Simulation summary

scandium tantalate [P2$_{1}$2$_{1}$2, No. 18]
functional: HSE06+BSE
binding energy E$_{b}$ of the lowest-energy direct exciton: 0.449 eV
n$_{BSE}$(589 nm): 2.313

Ba$_{2}$LaNbO$_{6}$ [C2/m, No. 12], +1.5% [010]/[100] shear strain
functional: HSE06+BSE
remark: doubtful
binding energy E$_{b}$ of the lowest-energy direct exciton: 0.637 eV
energy of the lowest optically active exciton: 4.317 eV
n$_{BSE}$(589 nm): 2.232

ZnH$_{12}$TeO$_{9}$ [R3, No. 146]
functional: G0W0+BSE
binding energy E$_{b}$ of the lowest-energy direct exciton: 1.610 eV
energy of the lowest optically active exciton: 5.604 eV
n$_{BSE}$(589 nm): 1.696

lithium oxide [Pnma, No. 62]
functional: HSE06+BSE
binding energy E$_{b}$ of the lowest-energy direct exciton: 0.953 eV
energy of the lowest optically active exciton: 6.589 eV
n$_{BSE}$(589 nm): 1.807
measured: Li2O (cubic, Fm-3m): refractive index = 1.644 (at 589 nm, 298 K)

N [C2221], at 0.5 GPa
functional: HSE06+BSE
binding energy E$_{b}$ of the lowest-energy direct exciton: 6.057 eV
energy of the lowest optically active exciton: 7.683 eV
strong optical absorption onset E$_{onset}$ at 10 μm⁻¹: 7.613 eV
reflectance R at λ = 589 nm: 3.115 %
index of refraction at 589 nm: 1.429
measured: N2 (solid) at ambient pressure: refractive index = 1.22 (at 488 nm, 60 K)

NaLiCa$_{2}$Br$_{6}$ [R3, No. 146], constrained to the NaLiCa$_{2}$Cl$_{6}$ lattice
functional: HSE06+BSE
binding energy E$_{b}$ of the lowest-energy direct exciton: 0.741 eV
n$_{BSE}$(589 nm): 2.004

La2Zr2O7 [Fd-3m], +2.4% biaxial strain in the (111) plane, other dimensions held
functional: HSE06+BSE
remark: doubtful
binding energy E$_{b}$ of the lowest-energy direct exciton: 0.462 eV
n$_{BSE}$(589 nm): 2.139

C$_{2}$H$_{12}$Ga$_{2}$N$_{2}$ [P2$_{1}$/c, No. 14], at a pressure of 2 GPa
functional: HSE06+BSE
binding energy E$_{b}$ of the lowest-energy direct exciton: 1.001 eV
energy of the lowest optically active exciton: 5.072 eV
n$_{BSE}$(589 nm): 1.902

CCl$_{3}$F [Pnma, No. 62], at a pressure of 6 GPa
functional: HSE06+BSE
binding energy E$_{b}$ of the lowest-energy direct exciton: 2.067 eV
energy of the lowest optically active exciton: 5.053 eV
n$_{BSE}$(589 nm): 1.841

carbon dioxide [Pbcn, No. 60]
functional: HSE06+BSE
binding energy E$_{b}$ of the lowest-energy direct exciton: 4.563 eV
n$_{BSE}$(589 nm): 1.491
measured: CO2 (cubic): refractive index = 1.4 (at 589 nm, solid CO2)

Rn [Fm$\bar{3}$m, No. 225], face-centered cubic starting structure
functional: HSE06+BSE
binding energy E$_{b}$ of the lowest-energy direct exciton: 1.108 eV
energy of the lowest optically active exciton: 4.958 eV
n$_{BSE}$(589 nm): 1.714

CBr3F3Ge [C2/m], at 4 GPa
functional: HSE06+BSE
binding energy E$_{b}$ of the lowest-energy direct exciton: 1.341 eV
energy of the lowest optically active exciton: 3.596 eV
n$_{BSE}$(589 nm): 1.932

ZnHF [Pmn2$_{1}$, No. 31]
functional: G0W0+BSE
binding energy E$_{b}$ of the lowest-energy direct exciton: 0.638 eV
energy of the lowest optically active exciton: 4.235 eV
strong optical absorption onset E$_{onset}$ at 10 μm⁻¹: 4.018 eV
reflectance R at λ = 589 nm: 13.22 %
index of refraction at 589 nm: 2.143

thionyl dichloride [P2$_{1}$/c, No. 14]
functional: HSE06+BSE
binding energy E$_{b}$ of the lowest-energy direct exciton: 2.533 eV
energy of the lowest optically active exciton: 2.604 eV
n$_{BSE}$(589 nm): 1.873

lead carbonate [R32, No. 155], constrained to the BaCO$_{3}$ lattice
functional: HSE06+BSE
binding energy E$_{b}$ of the lowest-energy direct exciton: 0.744 eV
energy of the lowest optically active exciton: 3.638 eV
n$_{BSE}$(589 nm): 2.138
measured: unstrained PbCO3 (cerussite, Pnma): refractive index = 2.08 (at 589 nm, single value)

RaCaScBiO$_{6}$ [F$\bar{4}$3m, No. 216]
functional: HSE06+BSE
binding energy E$_{b}$ of the lowest-energy direct exciton: 0.590 eV
n$_{BSE}$(589 nm): 2.191

LiFeHfSnO$_{6}$ [R3, No. 146]
functional: HSE06+BSE
remark: not the ground state
binding energy E$_{b}$ of the lowest-energy direct exciton: 0.985 eV
energy of the lowest optically active exciton: 3.543 eV
n$_{BSE}$(589 nm): 2.104

CH$_{3}$GeNO [Pnma, No. 62], at a pressure of 4 GPa
functional: HSE06+BSE
binding energy E$_{b}$ of the lowest-energy direct exciton: 1.788 eV
energy of the lowest optically active exciton: 5.197 eV
n$_{BSE}$(589 nm): 1.856

MgZn$_{2}$F$_{6}$ [P$\bar{3}$1m, No. 162]
functional: HSE06+BSE
binding energy E$_{b}$ of the lowest-energy direct exciton: 1.875 eV
energy of the lowest optically active exciton: 5.790 eV
n$_{BSE}$(589 nm): 1.501

Ca$_{2}$AlBiO$_{6}$ [R3, No. 146]
functional: HSE06+BSE
binding energy E$_{b}$ of the lowest-energy direct exciton: 0.594 eV
energy of the lowest optically active exciton: 2.645 eV

sodium hexafluorohafnate [P$\bar{3}$1m, No. 162]
functional: HSE06+BSE
binding energy E$_{b}$ of the lowest-energy direct exciton: 3.341 eV
energy of the lowest optically active exciton: 6.955 eV
n$_{BSE}$(589 nm): 1.496

carbon diselenide [P4$_{2}$/mnm, No. 136]
functional: HSE06+BSE
binding energy E$_{b}$ of the lowest-energy direct exciton: 2.173 eV
energy of the lowest optically active exciton: 2.588 eV

FrK$_{2}$NbO$_{4}$ [I$\bar{4}$2m, No. 121]
functional: HSE06+BSE
binding energy E$_{b}$ of the lowest-energy direct exciton: 0.816 eV
energy of the lowest optically active exciton: 4.260 eV
n$_{BSE}$(589 nm): 1.794

C$_{7}$H$_{7}$ClO$_{4}$ [P$\bar{1}$, No. 2]
functional: HSE06+BSE
binding energy E$_{b}$ of the lowest-energy direct exciton: 1.534 eV
energy of the lowest optically active exciton: 2.392 eV